Computed values

1. HgAs₂O₆ (P3̄1m, trigonal), biaxially strained by +0.75% in the (0001) plane: PBEsol (remark: without LO-TO splitting) ω_max(Γ) 699 cm⁻¹
2. PtCo3Si4 (P4mm): PET-OMat-S (machine-learned potential) (remark: without LO-TO splitting) ω_max(Γ) 396 cm⁻¹
3. PbSi₅N₈ (F4̄3m, cubic): GFN1-xTB (tight binding) (remark: without LO-TO splitting) ω_max(Γ) 833 cm⁻¹
4. LiOs₂AgO₆ (R32, rhombohedral): PET-OMat-S (machine-learned potential) (remark: without LO-TO splitting) ω_max(Γ) 654 cm⁻¹